| Compound | Symmetry | System | Method | Result |
|---|---|---|---|---|
| Si2N2O | - | recoiling Si atom, sinoite structure, axes c < b < a, bonded to 3 N and 1 O, 200-atom cell at 0 K, kicked along [-1 0.3 -0.33], 23° from pointing at a bonded neighbour, on a line that passes 0.6 Å from the O atom 1.5 Å ahead | r2SCAN molecular dynamics | max. KE of any other atom (E_PKA = 11.9 eV) 4.3 eV; max. KE of any other atom (E_PKA = 17.2 eV) 6.6 eV; max. KE of any other atom (E_PKA = 20.6 eV) 7.9 eV; max. KE of any other atom (E_PKA = 24.8 eV) 9.8 eV; max. KE of any other atom (E_PKA = 29.7 eV) 11.8 eV; max. KE of any other atom (E_PKA = 32.6 eV) 13.1 eV |
| AlSb | F-43m | recoiling Al atom, bonded to 4 Sb, 144-atom cell at 0 K, kicked along [-1 -0.72 0.65], 11° from pointing at a bonded neighbour, on a line that passes 0.5 Å from the Sb atom 2.6 Å ahead | r2SCAN molecular dynamics | max. KE of any other atom (E_PKA = 6.91 eV) 2.7 eV; max. KE of any other atom (E_PKA = 8.29 eV) 3.2 eV; max. KE of any other atom (E_PKA = 9.95 eV) 4.0 eV; max. KE of any other atom (E_PKA = 11.9 eV) 4.8 eV; max. KE of any other atom (E_PKA = 14.3 eV) 5.9 eV; max. KE of any other atom (E_PKA = 17.2 eV) 7.1 eV |